First-principles data

## monoclinic HfO2(-111) hydroxylated to 2.3 terminal OH/nm² and 2.3 bridging OH/nm², reaction O-H* + O-WF5* → (O)2WF4* + HF (later ligand exchange; following O-H* + WF6 → O-WF5* + HF; the grafted W is bonded to two O of the surface), 1.31 nm² surface cell
r2SCAN+rVV10 results
H-F distance at the transition state (a bond that the reaction forms): 1.01 Å
O-H distance at the transition state (a bond that the reaction breaks): 1.41 Å
W-F distance at the transition state (a bond that the reaction breaks): 2.77 Å

## zinc-blende ZnS in F-43m, #216, Si_S defect
DD-RSH-CAM results
remark: a further charge may be stable
highest stable charge: 4 e
lowest stable charge: -2 e

## titanium(III) nitride (TiN) in Fm-3m, #225, vacancy-assisted Sb migration, occupying the Ti lattice site, associated with a missing Ti atom
PBEsol on r2SCAN geometries results
remark: not checked against measurements; activation energies built on it missed their lab check
migration barrier (in all three dimensions): 3.88 eV
top of the highest hop in which the guest moves (above the lowest guest-vacancy pair): 2.70 eV

## layered hexagonal (held flat) Al0.75Sc0.25N with C on 4.17% of the anion sites and O on 4.17% of the anion sites, zero external stress, random alloy modelled by one Al36Sc12C2N44O2 SQS
LDA results
remark: not checked against measurements
energy relative to the wurtzite phase: 71.4 meV per formula unit

## oxygen-vacancy complex with 2 hydrogen atoms near the interface of Al2O3-capped 4H-SiC(0001), a-Al2O3, 0.8 Å from interface 1 with the Si-terminated (0001) face of 4H-SiC
r2SCAN results
remark: one site in one model; a lower structure may be missing; not checked against measurements
binding energy (positive if bound) relative to 2 free H atoms (charge +2 before and after): 6.00 eV
binding energy (positive if bound) relative to 2 free H atoms (Fermi level at the VBM of 4H-SiC): 6.00 eV

## polar o-ZrO2 with 12.5% of the cations replaced by Ce, ε = 0% (biaxial), (001) film, Zr28Ce4O64 SQS supercell, uniform P reversal, oxygen moving across the cation planes via a Pbcm structure
HSE06 on r2SCAN+rVV10 geometries results
remark: not checked against measurements
switching barrier: 166.0 meV per formula unit

## sublimation 1/2 Zn2(C7H14NS2)4(s) → ZnC14H28N2S4(g) (C7H14NS2 has SMILES CCCCN(CC)C(=S)[S-]), molecular crystal, space group Pbca, 4 formula units per primitive cell, an ordered model of a disordered crystal
PBE0-D4//rev-vdW-DF2 results
remark: the same calculation in rev-vdW-DF2 missed its lab check on differences between like compounds
static sublimation energy (no vibrations): 158.2 kJ/mol
sublimation enthalpy at 298 K (estimated as the static energy minus 2RT): 153.3 kJ/mol

## diffusion of the pair of substitutional Co and a vacancy on Cu sites along the (112)[1-10] symmetric tilt grain boundary in θ-CuAl2
r2SCAN results
remark: not checked against measurements; a path might leave an antisite behind; a lower path may exist
migration barrier (along [1-10]): 2.88 eV
migration barrier (along [11-1]): 2.88 eV
migration barrier in the easiest direction minus the bulk's: 0.67 eV
migration barrier in the easiest direction minus the bulk's, plus the segregation energy: -0.51 eV

## amorphous indium gallium zinc oxide with an atomic ratio of In:Ga:Zn = 2:3:1, 13 O atoms (those within 4 Å of the defect) at an O vacancy (charge 0; the missing O was bonded to 1 In, 2 Ga and 1 Zn; nearest metals In at 1.6 Å, Ga at 1.7 Å, Ga at 2.3 Å, Zn at 2.8 Å and Ga at 3.4 Å)
r2SCAN results
remark: not checked against measurements; a learned potential made the glass
mean initial-state O 1s binding-energy shift (relative to the same atoms without the defect): -0.01 eV

## 4H-SiC in P63mc, Ga on Si's site next to interstitial C, in its lowest form at each charge
HSE06 results
remark: not checked against measurements
relaxation volume (charge +1, Fermi level at the valence band top): 14.9 Å³
relaxation volume (charge +1, Fermi level at the conduction band bottom): 15.2 Å³
slope of the formation energy with tensile biaxial strain in the (001) plane (charge +1, Fermi level at the valence band top): -323 meV/%
slope of the formation energy with tensile strain under uniaxial stress along [100] (charge +1, Fermi level at the valence band top, minimum over orientations): -135 meV/%
slope of the formation energy with tensile strain under uniaxial stress along [100] (charge +1, Fermi level at the valence band top, maximum over orientations): -124 meV/%

## amorphous Ga-Zn oxide (Ga:Zn = 2:1), O atom (of a hydroxyl; neighbours Ga at 1.85 Å (which has 4 O), Ga at 1.90 Å (4 O); H at 0.996 Å; 1.0 Å from the defect) at interstitial H (charge -1; as a hydroxyl; nearest metals Ga at 2.4 Å, Ga at 2.4 Å, Ga at 2.6 Å, Ga at 2.9 Å and Ga at 3.0 Å)
r2SCAN ΔSCF results
remark: a learned potential made the glass; metals trap two of the electrons; includes a lasting rearrangement of the glass; without the cell's charged background, about 0.2 eV higher per unit of positive charge
core-level O 1s binding-energy shift (relative to its element's mean in the defect-free film): 1.61 eV

## α-quartz SiO2(10-10), vicinal silanol density 7.6 nm⁻², band of the Si-O stretch of OH bonded to Si (one mode per cell) at the reacting site before the step O-H* + SiMe3(NMe2) → O-SiMe3* + HNMe2, 1.3 nm² supercell
HSE06-D3(BJ) results
mean length of the stretching bonds: 1.633 Å